Simulation summary

rev-vdW-DF2 run on HCOO* on CO-precovered Ru(0001), 5.9 CO nm⁻², 1.02 nm² cell finished: minimum adsorbate–surface O–Ru distance = 2.10 angstrom, intramolecular O–C bond length of the adsorbed species = 1.27 angstrom, intramolecular C–H bond length of the adsorbed species = 1.10 angstrom